DFT results

formula & symmetry & case & method & maximum power factor divided by relaxation time at room temperature [×10¹⁰ W/(m K² s)] & maximum power factor divided by relaxation time at 600 K [×10¹⁰ W/(m K² s)] & maximum power factor divided by relaxation time at 900 K [×10¹⁰ W/(m K² s)] \\
\hline
ZrBeSi & P6₃/mmc & p-type conduction & HSE06 + SOC & 16 & 28 & 25 \\